Calculated properties

compound, case, theory, remark, result
"t-HfO2 (001) slab in vacuum (P42/nmc, 6 cation layers)", "indexed with a = 3.6 Å, b = 3.6 Å, c = 5.2 Å, O adatoms in a peroxo configuration, 1 per 25 Å² cell on each face", PBEsol on r2SCAN+rVV10 geometries, not checked against measurements; it may have no barrier to the lower form; only metastable, "surface energy (mean of both faces, relative to the crystal and free O2 at 0 K) 1.40 J/m2; energy relative to the bulk monoclinic (P21/c) phase and free O2 at 0 K 506.0 meV per cation; energy change from the bare film (per O added as a peroxide, taking up O2, negative if favorable) -0.064 eV; magnitude of the difference between its faces' vacuum levels 0.10 eV"
unsupported 5-cation-layer ZrO2 (111) slab cleaved from the monoclinic P21/c phase, "biaxially strained by -3%, no adsorbates", one-shot HSE06 on r2SCAN+rVV10 orbitals and geometries, not checked against measurements, "surface energy (mean of both faces, relative to the equally strained crystal) 1.11 J/m2; energy relative to the bulk monoclinic (P21/c) phase without strain 392.8 meV per cation; energy of the equally strained crystal that it was cut from relative to the bulk monoclinic (P21/c) phase without strain 69.9 meV per cation"
"freestanding (111)-oriented Hf0.5Zr0.5O2 thin film 5 cation layers thick, cut from the ferroelectric orthorhombic Pca2_1 phase", "polar axis c, Hf and Zr in alternate planes, at -3% biaxial strain, with 1 × (OH⁻ added on the positive face and H⁺ added on the negative face) per 43 Å² cell", PBEsol on r2SCAN+rVV10 geometries, not checked against measurements, "surface energy (mean of both faces, relative to the equally strained crystal and free H2O at 0 K) 0.77 J/m2; energy relative to the bulk monoclinic (P21/c) phase without strain and free H2O at 0 K 332.4 meV per cation; energy of the equally strained crystal that it was cut from relative to the bulk monoclinic (P21/c) phase without strain 126.6 meV per cation"